formula  symmetry  system  theory  result
cubic Ta  Im3̄m, No. 229  randomly placed W atoms on Ta sites, 12.0 per 100 lattice sites  PBEsol  minimum W–W nearest-neighbor distance 2.75 Å; closest W···Ta contact 2.75 Å; minimum Ta–Ta nearest-neighbor distance 2.78 Å
orthorhombic NiSi  Pnma, No. 62  randomly placed W atoms on Ni sites, 3.1 per 100 lattice sites, or 6% of the Ni sites  PBEsol  minimum W–W nearest-neighbor distance 2.60 Å; closest W···Ni contact 2.62 Å; closest W···Si contact 2.36 Å; minimum Ni–Ni nearest-neighbor distance 2.51 Å; closest Ni···Si contact 2.20 Å; minimum Si–Si nearest-neighbor distance 2.42 Å